- tetragonal HfIn2Ga [I-4m2, no. 119]: hybrid DFT (HSE06) calculated band gap 0.00 eV
- rhombohedral NaScPb2O6 [R3, no. 146]: DFT (PBEsol) bulk modulus 110 GPa
- tetragonal ordered Ba0.5Sr0.5MgSi0.75Ge0.25 [I4mm, no. 107]: optB88-vdW (remark: doubtful: it includes the strain energy of another functional's geometry) energy of formation -0.48 eV/atom
- rhombohedral V2AlC [R3m, no. 160]: vdW-DF3-opt2 density of states within about 0.2 eV of the Fermi level 0.542 states/eV per atom, mean Fermi velocity 3.192 10⁵ m/s